Computed values

At the PBEsol at r²SCAN's lattice level, a B substitutional on Si complexed with a S substitutional on C in 4H-silicon carbide (4H polytype, charge 0, C3v symmetry) shows a mean B–C distance (defect B to 3 C neighbours) of 1.686 angstrom.
At the HSE06 at r²SCAN's lattice level, a substitutional B impurity complexed with a substitutional Sn impurity in cubic diamond (carbon) (charge +1, C3v symmetry) shows a mean B–C distance (defect B to 3 C neighbours) of 1.530 angstrom.